When F* on Co/Si-terminated CoSi₂(110) (4 F adatoms per cell (4.9 nm⁻²), the most weakly bound one in its preferred site while the rest remain adsorbed) is calculated with rev-vdW-DF2, the height of the fluorine atom over the uppermost atoms of the pristine surface is 1.60 Å, the d_min(F–Si) is 1.66 Å, the r(F···F) to the closest other F in the layer is 3.87 Å and the QTAIM charge of F is -0.85 e.
When a Ga atom (bonded to 4 O; 2.90 Å from the defect) at interstitial H (charge +1; as a hydroxyl; nearest metals Ga at 2.3 Å, Ga at 2.4 Å, Ga at 2.7 Å, Ga at 2.9 Å and Ga at 3.1 Å) in amorphous ternary oxide containing gallium and zinc in a mole ratio of 5 to 1 is calculated with LAK on r²SCAN geometries (remark: such values missed their lab check; a learned potential made the glass; the sign means little, as η is near 1), the nuclear quadrupole coupling constant C_Q of ⁷¹Ga is -24.4 MHz.
We ran rev-vdW-DF2 with spin-orbit coupling on two GaSe-type Ga₂SeTe layers, Se-Ga-Ga-Te (from the bottom) on Te-Ga-Ga-Se (from the bottom), AbbA BccB stacked (stacking listed bottom to top, anions in uppercase) (remark: not checked against measurements) and found that its VBM at Γ relative to the vacuum level above is -4.981 eV, its fraction of the VBM probability density in layer 1 from the bottom is 0.00 %, its fraction of the VBM probability density in layer 2 from the bottom is 100 %, its conduction band edge at Γ with respect to the vacuum level above the slab is -4.199 eV, its layer-projected weight of the conduction band minimum (CBM) on layer 1 from the bottom is 47 % and its layer-projected weight of the conduction band minimum (CBM) on layer 2 from the bottom is 53 %.
We ran PBEsol on CuZn (space group No. 221) (under [111] uniaxial tensile stress) (remark: past the first instability in r2SCAN) and found that its σ_true at 20% tensile strain is 15.6 GPa.
When Mn in an interstitial position (Mnᵢ) in Ge-I (at the measured lattice, charge +1, spin 2, about C3v symmetry, nucleus: Ge with 4 Ge at 2.43 to 2.53 Å and 1 Mn at 2.88 Å, 2.88 Å from the atom with the most spin, mean of 3 alike) is calculated with DD-PBE0 on HSE06 geometries, the Voronoi atomic spin population ρ is -0.014 electrons.
We ran r²SCAN+rVV10 on r²SCAN geometries on the recoil ejection of MoN from the surface of initially bare Mo(100), then modified (added N: 1.3 per nm²) (kick along the outward normal to the group MoN as a whole with ligands that it shared with its neighbours, which has 9 Mo-Mo and 4 N-Mo bonds to the surface and whose Mo lies 0.60 Å below the highest atom, 0.79 nm² cell at 0 K) (remark: the same calculation in r2SCAN missed its lab check on differences between elements' cohesive energies; r2SCAN probably overstates the slab's magnetism) and found that its neutral MoN removal energy at frozen geometry is 11.51 eV.
We ran a mean-field microkinetic model on RPBE//rev-vdW-DF2 (worse than guessing on published processes) on thermal ALD of PtSi on Si-terminated PtSi(011) (axes b < a < c) from Pt(CH3)2(cod), then Si3H8 (doses: 10 Pa for 2 s then 100 Pa for 10 s, with 5 s purges, cod: 1,5-cyclooctadiene) (remark: this model missed its lab check; growth from the precursor alone may be false; the model has no sink for the precursor's carbon, so any that stays limits growth; saturation is unsure, as dense layers rebuild the surface; no growth of PtSi; that may be false, as this functional puts deposition too far uphill; not yet steady) and found that its net Pt deposition per ALD cycle at 200 °C is 0.00 atoms/nm² and its net Si deposition per ALD cycle at 200 °C is 0.00 atoms/nm².
When the gas-phase insertion SiHCl3 + SiHCl → SiHCl2SiHCl2 is calculated with ωB97X-D3(BJ), the entropy change from separated reactants to the transition state on the singlet potential energy surface at 298 K and 1 bar is -163.0 J/(mol K) and the ZPE contribution to ΔH‡ relative to the separated reactants on the singlet surface is 4.9 kJ mol⁻¹.
We ran r²SCAN+rVV10 on a shorted FeCAP made of (001)-oriented Pca21 Hf₀.₅Zr₀.₅O₂ and (111)-oriented, titanium-terminated TiN electrodes (8 cation planes thick, ordered alloy, rock-salt TiN strained to fit the film, abrupt single-domain model, polarization counted from cubic fluorite, with W in place of the metal of the electrode's first plane at its top interface, polarized toward the top interface, at the interface that the polarization points away from) (remark: not checked against measurements) and found that its areal density of O(film)–Ti(electrode) contacts is 22.7 per nm², its shortest distance from a film oxygen atom to an electrode titanium atom is 2.08 Å, its average O(film)–Ti(electrode) bond length is 2.15 Å, its areal density of Zr(film)–Ti(electrode) contacts is 13.9 per nm², its shortest distance from a film zirconium atom to an electrode titanium atom is 2.93 Å and its average Zr(film)–Ti(electrode) bond length is 3.49 Å.
When a WSSe homobilayer with atomic sequence S-W-Se-Se-W-S from the bottom, stacked midway between AbA BcB and AbA CaC (+4% in-plane biaxial strain, sites labeled bottom to top, uppercase for anions and lowercase for cations) is calculated with HSE06-D3(BJ) on r²SCAN+rVV10 geometries (remark: not checked against measurements; sensitive to the layer spacing, which this method didn't relax), the total energy minus that of the AbA BcB stacking sequence is 28.18 meV per unit cell.
When the aqueous-phase reaction in which ClO⁻ oxidizes the Ge-Ge bond of the germanium model cluster GeH₂(OH)-GeH₃ (microsolvated by 3 additional H2O, c(etchant) = 1 mol/L, oxidation in multiple steps) is calculated with ωB97M-V/SMD//B3LYP-D4 (remark: this method missed its lab check; only the oxidant's O transfer was searched, and its Cl transfer may be much faster; ωB97M-V's barriers for Ge and SiGe are far above those from measured etch rates), the in vacuo electronic energy contribution to the free energy of activation at 25 °C is -26.7 kJ mol⁻¹, the continuum solvation component of the Gibbs free energy barrier at 25 °C is 52.4 kJ mol⁻¹, the ΔZPVE term in ΔG‡ (25 °C) is 10.6 kJ mol⁻¹, the ΔH_therm contribution to ΔG‡(25 °C) is -2.8 kJ mol⁻¹ and the ΔG‡ − ΔH‡ at 25 °C (entropic term, −TΔS‡) is 61.4 kJ mol⁻¹.
When Ca replacing In (CaIn) in InAl₃P₄ (space group No. 215) (ordered alloy) is calculated with r2SCAN, the closest calcium–phosphorus distance, charge state 0 is 2.69 Å, the off-center displacement of Ca (charge state 0) is 0.24 Å, the closest calcium–phosphorus distance, charge state -1 is 2.69 Å and the off-center displacement of Ca (charge state -1) is 0.02 Å.
When an antiparallel bilayer of H-WTe2 on SnS2 midway between AbC AcA and AbC BaB stacking (site order bottom to top, uppercase = anion, coherently strained layers) is calculated with rev-vdW-DF2 (remark: not checked against measurements; rough, as the gap is nearly or fully closed; sensitive to the choice of valence shells), the energy relative to AbC AcA stacking is 34.61 meV per unit cell and the interlayer spacing d (between the facing atomic planes) is 3.313 Å.
When InP (F-43m) with Cl on 3.12% of the P sites (6.1×10²⁰ cm⁻³) (periodic array of neutral dopants, at the undoped r2SCAN+rVV10 lattice, lowest competing form, site symmetry 3m) is calculated with r2SCAN (remark: not checked against measurements), the energy relative to the preferred form with site symmetry m is 0.37 eV, the ⟨d_NN⟩ around Cl is 2.832 Å, the distance from Cl to its closest neighboring atom is 2.685 Å, the longest Cl nearest-neighbor bond length is 3.271 Å and the off-site displacement of the chlorine atom is 1.23 Å.
When an excess Ag atom in non-crystalline Zr₂Al₂O₇ (ε_F = E_g/2, referenced to the VBM) is calculated with r²SCAN+rVV10 on r²SCAN geometries (remark: not checked against measurements; a learned potential made the glass), the energetically favored charge state is 1 e.
We ran r²SCAN ΔSCF on r²SCAN+rVV10 geometries on a C atom (bonded to 2 H, N and C) of intact adsorbed HNEtMe on bare TiN(100) (coverage 0.86 per nm²) (remark: not checked against measurements; the hole is probably overscreened in this small cell) and found that its core-level C 1s binding-energy shift (relative to C bonded to 2 H, N and C in gaseous HNEtMe, after adding the adsorbate-free surface's work function) is -1.28 eV and its final-state (screening) part of the C 1s shift (relative to C bonded to 2 H, N and C in gaseous HNEtMe, after adding the adsorbate-free surface's work function) is -2.15 eV.